Q: What does r2SCAN+rVV10 give for single Sb atom on freestanding 1H-phase WSe2 monolayer with both Se atoms removed from each of two neighbouring columns (at the relaxed adatom position) (remark: this method missed its lab check)?
A: The distance from the sheet's mid-plane is 2.14 Å.

Task: estimate the r2SCAN-D4//ωB97X-D3(BJ) result for gas-phase dissociative attachment (e + WO2(NH2)2 → NH2⁻ + WO2(NH2)) (remark: not checked against measurements).
Answer: thermochemical threshold energy at 0 K 3.71 eV

Task: estimate the DFT-r2SCAN result for palladium interstitial migration in diamond-cubic germanium (path: the lowest for long-range travel, charge 0).
Answer: migration barrier 0.09 eV

Q: What does r2SCAN molecular dynamics give for a PKA on the As sublattice of cubic GaAs (gallium arsenide) (No. 216) (T = 0 K, 144 atoms, CN = 4 (Ga), initial velocity along [0.32 -0.48 1], 26° off the PKA→bonded neighbor vector, impact parameter b = 1.1 Å to Ga 2.2 Å ahead)?
A: The greatest kinetic energy of any other atom (after a recoil of 6.91 eV) is 2.8 eV, the greatest kinetic energy of any other atom (after a recoil of 8.29 eV) is 3.4 eV, the greatest kinetic energy of any other atom (after a recoil of 9.95 eV) is 4.1 eV, the greatest kinetic energy of any other atom (after a recoil of 11.9 eV) is 4.8 eV, the greatest kinetic energy of any other atom (after a recoil of 14.3 eV) is 5.8 eV and the greatest kinetic energy of any other atom (after a recoil of 15.7 eV) is 6.3 eV.

Q: What does detailed balance with unit sticking on r2SCAN+rVV10//rev-vdW-DF2 give for Al(N(CH3)2)2(dmap) adsorbed on Al/Ni-terminated NiAl(110) (dmap: 1-dimethylamino-2-propoxide) (remark: the same calculation in rev-vdW-DF2 missed its lab check on binding energies)?
A: The log10 of the desorption rate constant in s⁻¹ (200 °C) is -6.5, the log10 of the desorption rate constant in s⁻¹ (300 °C) is -1.7 and the log10 of the desorption rate constant in s⁻¹ (400 °C) is 1.6.

Q: What does DFT (LDA) give for rutile-structured TiO2 ((111) film, +2% biaxial strain, space group C2/c, ideal rutile axes with a ≤ b) (remark: not checked against measurements; functionals give different space groups; undoped rutile TiO2 comes out much too soft)?
A: The ionic polarization from formal charges is 0.0 μC/cm².

Task: estimate the HISS result for a peroxide defect formed by hole self-trapping (charge state +2) in a-InGaZnO4 (on atoms within a few Å of an O site at the top of the valence band, originally bonded to Zn at 1.95 Å, Ga at 1.95 Å, Zn at 2.00 Å, In at 2.17 Å) (remark: a learned potential made the glass; not checked against measurements, and a related check on crystals missed; one site in one model).
Answer: transition level below conduction band (+2/0) 2.33 eV and transition level above valence band (+2/0) 0.93 eV

Task: estimate the r2SCAN+rVV10 result for HfCl4 adsorbed on a full inhibitor layer of butylphosphonic acid (bound by BuPO3H2 + OH* → PC4H10O3* + H2O; 5.4 per nm²), less one molecule per cell, on amorphous Al2O3 with 7.2 OH per nm² (1.11 nm² cell) (remark: not checked against measurements; it binds more strongly between the inhibitors; one patch of a glass that a learned potential made; the reference layer relaxed to a lower form; the slab has a lower form).
Answer: molecular adsorption energy (negative if bound) -0.86 eV

Q: What does ωB97M-V//ωB97X-D3(BJ) give for the gas-phase dissociation As(tBu) → As + tBu (remark: not checked against measurements)?
A: The bond dissociation energy at 0 K is 2.06 eV.

Q: What does r2SCAN on r2SCAN+rVV10 geometries give for a C atom (bonded to H and 2 C, and to 3 Mo of the surface; one of 2 alike) of intact adsorbed RuCp2 on bare Mo(110) (coverage 0.89 per nm²) (remark: partly dissociated, with a bond stretched by over 18%)?
A: The Bader charge of C (ground state) is -0.39 e, the Bader charge of C (with the core hole, counting its charge) is -1.19 e and the adsorbate's gain of Bader electrons with the core hole (which overstates the charge transfer) is 0.79.

Task: estimate the r2SCAN+rVV10 result for the band of the N-H stretch of weakly hydrogen-bonded NH bonded to two Si (one mode per cell) at the reacting site after the step N-H* + SiMe3(NMe2) → N-SiMe3* + HNMe2 on NH2-functionalized (101) face of α-cristobalite SiO2 (4.9 groups/nm²) (cell area 1.6 nm²) (remark: such values missed their lab check in r2SCAN+rVV10; one of several forms of this termination; the product may have lower forms; rough for a hydrogen-bonded group).
Answer: anharmonic wavenumber (Morse estimate) 3232 cm-1

Q: What does DFT-HSE06 give for a vacancy on the gallium sublattice next to magnesium replacing gallium (VGa–MgGa) in β-gallium oxide (most stable configuration on the diffusion path) (remark: the pair may not be bound; a rival form or path lies close; not checked against measurements)?
A: The lowest principal value of the elastic dipole (positive if it expands the crystal) (charge -4, Fermi level at the valence band top) is 0.4 eV, the middle principal value of the elastic dipole (positive if it expands the crystal) (charge -4, Fermi level at the valence band top) is 12.0 eV and the highest principal value of the elastic dipole (positive if it expands the crystal) (charge -4, Fermi level at the valence band top) is 14.2 eV.

Task: estimate the DFT-r2SCAN result for an ordered alloy with Mn on 1 of 8 Al sites in AlN (P63mc) (wurtzite structure, neutral Al7MnN8 cell of symmetry P3m1, in tension along [0001], other stresses relaxed).
Answer: transverse strain (perpendicular to the load and to [2-1-10], at 1% tensile strain) -0.2 %, transverse strain (perpendicular to the load and to [2-1-10], at 2.5% tensile strain) -0.6 %, transverse strain (perpendicular to the load and to [2-1-10], at 5% tensile strain) -1.2 %, transverse strain (perpendicular to the load and to [2-1-10], at 7.5% tensile strain) -1.6 %, transverse strain (perpendicular to the load and to [2-1-10], at 10% tensile strain) -1.8 % and transverse strain (perpendicular to the load and to [2-1-10], at 12.5% tensile strain) -2.0 %

Q: What does B2GP-PLYP-D3(BJ)//ωB97X-D3(BJ) give for the gas-phase ion-pair formation e⁻ + InH(NMe2)2 → InH(NMe2)⁺ + NMe2⁻ + e⁻ (remark: not checked against measurements)?
A: The thermochemical threshold energy at 0 K is 8.47 eV.

Task: estimate the transition-state theory on rev-vdW-DF2//r2SCAN+rVV10 result for the reaction CoCp2 → Co(C5H5)* + C5H5* (CoCp2 = bis(cyclopentadienyl)cobalt) on bare Co(0001) surface (0.84 nm² supercell, gas pressure 10 Pa) (remark: this method missed its lab check on sticking probabilities; crowded by its periodic images; from a constrained structure, not a true saddle; the adsorbed molecule has a nearly broken bond; with estimated vibrations).
Answer: log10 of the net rate per site in s⁻¹, ignoring competing reactions (150 °C) 4.2, log10 of the net rate per site in s⁻¹, ignoring competing reactions (250 °C) 4.2, log10 of the net rate per site in s⁻¹, ignoring competing reactions (350 °C) 4.2 and log10 of the net rate per site in s⁻¹, ignoring competing reactions (450 °C) 4.0

Task: estimate the LAK on r2SCAN geometries result for an H atom (neighbours Zn at 1.65 Å (which has 3 O), In at 2.10 Å (5 O); nearest O at 2.63 and 2.78 Å) at an O vacancy holding one H (charge +1; as H on metal; the missing O was bonded to 1 In and 2 Zn; nearest metals Zn at 1.8 Å, In at 2.0 Å, Zn at 2.8 Å, Zn at 2.9 Å and Zn at 3.0 Å) in amorphous In-Ga-Zn oxide (In:Ga:Zn = 1:1:2) (remark: such values missed their lab check, which had only other elements; a learned potential made the glass).
Answer: quadrupole coupling C_Q of ²H 0.044 MHz and field-gradient asymmetry η 0.65

Task: estimate the DFT-r2SCAN result for Se-doped InAs (F-43m, 6.25% of As sites substituted, 1.1×10²¹ cm⁻³) (ordered array of neutral impurities with -43m local symmetry, at the pure host's r2SCAN+rVV10 lattice parameters) (remark: not checked against measurements).
Answer: mean nearest-neighbor distance of Se 2.732 Å, displacement of Se from the lattice site 0.00 Å and mean nearest-neighbor distance of the replaced atom in the undoped host 2.634 Å

Task: estimate the RPBE//r2SCAN+rVV10 result for initially bare Al(110), after adsorbing 26.7 H per nm² (0.90 nm² cell) (remark: a rebuilt layer, which a real surface needn't reach; r2SCAN+rVV10 missed its lab check on level shifts).
Answer: work function 3.32 eV and change in work function from the unmodified surface -0.71 eV

Task: estimate the r2SCAN on HSE06 geometries result for a vacancy on the carbon sublattice next to a vacancy on the carbon sublattice (VC–VC) in 3C-silicon carbide (3C polytype, charge +1, spin 1/2, about Cs symmetry, nucleus: C with 4 Si at 1.87 to 2.02 Å, 3.43 Å from the atom with the most spin, mean of 2 alike).
Answer: net spin on the atom (in its Voronoi cell) 0.048 electrons

Task: estimate the transition-state theory on optB88-vdW//r2SCAN+rVV10 result for HfCl4 adsorbed on a full inhibitor layer of bis(dimethylamino)dimethylsilane (bound by SiMe2(NMe2)2 → SiC4H12N* + C2H6N*; 1.1 per nm²), less one molecule per cell, on bare TiN(100) (1.78 nm² cell, gas at 10 Pa) (remark: not checked against measurements; with estimated vibrations).
Answer: log10 of the equilibrium fractional coverage by the intact molecule, ignoring reactions (250 °C) 0.0

Task: estimate the HSE06 + one-dimensional multiphonon theory result for rhodium replacing zirconium (RhZr) in monoclinic zirconia (μ_tot(q = +2) = 3 μB, μ_tot(q = +1) = 2 μB) (remark: the same atoms are lower as another defect; the host also self-traps holes; other routes probably dominate; such values missed their lab check badly, and real capture can be far faster).
Answer: direct multiphonon capture cross-section at 300 K (hole capture at charge +1) 5.1e-21 cm², direct multiphonon capture cross-section at 150 K (hole capture at charge +1) 3.6e-22 cm², direct multiphonon capture cross-section at 450 K (hole capture at charge +1) 1.9e-20 cm², direct multiphonon capture coefficient at 300 K (hole capture at charge +1) 3.3e-14 cm³/s and activation energy of the capture cross-section near 300 K (hole capture at charge +1) 0.09 eV

Q: What does DFT-HSE06 give for Ga on Ta's site in B-Ta2O5 (C2/c) (remark: a charge may not be stable)?
A: The emission width at 300 K (electron capture at charge -1) is 0.82 eV.

Task: estimate the HSE06 on r2SCAN geometries result for an O atom (bonded to 2 In and 2 Zn; 3.89 Å from the defect) at interstitial H (charge -1; as H on metal; nearest metals In at 2.0 Å, In at 2.0 Å, In at 2.5 Å, In at 3.0 Å and Zn at 3.1 Å) in amorphous InGaZnO_x (In/Ga/Zn molar ratio 10/1/1) (remark: such values missed their lab check; a learned potential made the glass; usually not the lowest form at this charge).
Answer: quadrupole coupling C_Q of ¹⁷O -1.72 MHz

Task: estimate the DD-RSH-CAM + a hydrogenic model with r2SCAN's band mass result for chlorine replacing tellurium (ClTe) in rhombohedral bismuth telluride (No. 166) (at the 3a Wyckoff position with 6 Bi nearest neighbours, average distance 3.27 Å) (remark: spin-orbit coupling matters here, and is left out; this method missed its lab check).
Answer: transition level above valence band (+1/0) 0.70 eV and transition level below conduction band (+1/0) 0.00 eV

Q: What does PBEsol on HSE06 geometries give for the model's 21 Si atoms bonded to four O in the amorphous SiO2 in a stack of nitrided SiO2/Si(001) (remark: atoms' shifts narrowly missed their lab check; one small model of the interface; the frozen core made Si's shifts 12% too large in test molecules; includes this model's interface dipole)?
A: The mean initial-state Si 2p binding-energy shift (relative to the mean line inside the Si) is 1.46 eV, the lowest initial-state Si 2p binding-energy shift (relative to the mean line inside the Si) is 1.16 eV and the highest initial-state Si 2p binding-energy shift (relative to the mean line inside the Si) is 1.65 eV.

Q: What does ωB97M(2)//PBE0-D3(BJ) give for the gas-phase reaction Ir(thd)(C2H4)2 → Ir(C2H4)2 + thd (thd: 2,2,6,6-tetramethyl-3,5-heptanedionato) (remark: not checked against measurements)?
A: The bond dissociation enthalpy at 298 K is 407.2 kJ/mol.

Task: estimate the HSE06 ΔSCF result for an As atom (bonded to 4 In at 2.67 to 2.91 Å; 1.7 Å into the InAs from the interface) in a stack of Al2O3 on indium-terminated (001) InAs (remark: atoms' shifts narrowly missed their lab check; one small model of the interface).
Answer: core-level As 3d binding-energy shift (relative to the mean line inside the InAs) 0.07 eV

Q: What does ωB97M-V//PBE0-D3(BJ) give for gaseous VCl3(NEt2)?
A: The ground-state spin multiplicity is 2.

Q: What does PBE0-D3(BJ)/SMD//B3LYP-D4 give for Ge–Si bond cleavage in GeH(GeH3)2-SiH3 (a cluster model of SiGe) by HF in aqueous solution (adduct-free direct pathway, 1 M etchant, 3 added explicit waters) (remark: this method missed its lab check)?
A: The Gibbs energy of the reactant complex relative to the separated reactants (25 °C) is 25.8 kJ/mol, the Gibbs energy of the transition state relative to the separated reactants (Ge-F forms, Ge-Si breaks and H transfer, 25 °C) is 196.9 kJ/mol and the Gibbs energy of the product complex relative to the separated reactants (25 °C) is 42.7 kJ/mol.

Q: What does rev-vdW-DF2//r2SCAN+rVV10 give for the reaction Ru(dmbd)(CO)3 → Ru(dmbd)(CO)2* + CO* (Ru(dmbd)(CO)3 = tricarbonyl(2,3-dimethylbutadiene)ruthenium) at a full inhibitor layer of acetic acid (bound by AcOH → C2H3O2* + ½ H2; 6.7 per nm²), less one molecule per cell, on bare Cu(111) surface (1.48 nm² supercell) (remark: not checked against measurements; a higher saddle may lie on the way; a surface atom is drawn up, over an unknown barrier; an unconfirmed saddle)?
A: The transition-state energy (relative to the separated reactants) is 1.89 eV and the activation barrier (from the adsorbed state) is 2.38 eV.

Task: estimate the scalar-relativistic LDA result for an isolated system of one neutral scandium atom and one neutral lanthanum atom (head-on impact, CM-frame energies, lowest electronic state obtained) (remark: not checked against measurements).
Answer: distance of closest approach (at 1 eV) 1.866 Å, distance of closest approach (at 3 eV) 1.790 Å, distance of closest approach (at 10 eV) 1.624 Å, distance of closest approach (at 30 eV) 1.397 Å, distance of closest approach (at 100 eV) 1.113 Å and distance of closest approach (at 300 eV) 0.857 Å

Task: estimate the transition-state theory on r2SCAN+rVV10 (no better than guessing on published processes) result for the initial uptake of MoO2Cl2 after the inhibitor hexafluoroacetylacetone (enol) (100 Pa; a layer with a one-molecule gap in each cell wherever it stays) on bare Mo(110) vs. amorphous Si3N4, NH2 and NH densities 4.3 and 4.3 nm⁻² (10 Pa precursor partial pressure) (remark: this method missed its lab check on sticking probabilities; first steps on ideal surfaces, not a film's selectivity; one patch of a glass that a learned potential made; the slab has a lower form; this approach missed its lab check on selectivity; uptake on Mo(110) may be too high; uptake on Si3N4 is rough).
Answer: log10 of the uptake rate on Mo(110) over that on Si3N4 (250 °C) 4.7, log10 of the uptake rate on Mo(110) over that on Si3N4 (400 °C) 4.6 and log10 of the uptake rate on Mo(110) over that on Si3N4 (550 °C) 4.5